We ran r²SCAN on an atomically thin sheet of Al$_2$Se$_5$ (space group C2/m) (thickness of 4 layers) and found that its electron affinity is 3.86 eV.
We ran MACE-MPA-0 (machine-learned potential) on Mn substituting for Ni (next to 12 Ni) in Ni7Sn (space group Fm-3m) (1 in 28) and found that its ΔE$_{sub}$ is -0.72 eV.
When Y$_2$CoAg (space group P4/mmm) is calculated with PBEsol, the lowest zone-centre optic mode frequency (negative when imaginary) is 87.57 cm-1.
We ran PBEsol on the CoAg (10$\bar{1}$0) surface (space group P$\bar{3}$m1) (7.0 Å thick film) and found that its total magnetic moment per atom is 0.86 Bohr magnetons per atom.
We ran r2SCAN+SOC on a neutral Al vacancy (site 1 of 2) in Ag2Al (space group P-62m) (27-atom cell) (remark: doubtful) and found that its density of states within about 0.4 eV of the Fermi energy is 0.199 states/eV per atom.
When a substitutional Sb impurity at the Te site (site 1 of 2) in Cu$_2$ZnSiSTe$_3$ (space group Cm) (on 1 of 12 sublattice sites) is calculated with PET-OMat-S (machine-learned potential), the ΔE$_{sub}$ is 0.77 eV.
We ran MACE-MPA-0 (machine-learned potential) on Mn$_2$Co$_3$Al (space group Cmmm) (remark: without LO-TO splitting) and found that its top zone-centre optical mode is 359 cm-1.
We ran HSE06 on HfSc$_8$Ge$_3$N$_3$ (space group Cm) (distant pair) and found that its density of states within about 0.4 eV of the Fermi energy is 0.438 states/eV per atom.